pristine Ru(0001), reaction imidazole → C3H3N2* + H* (by C-H scission), 1.01 nm² cell by r²SCAN+rVV10 -> dTS(C–H) of the bond cleaved in the reaction 1.48 angstrom, lower bound for the imaginary normal-mode frequency of the first-order saddle point 797 1/cm, zero-point energy of the transition state less that of the separated reactants -0.15 eV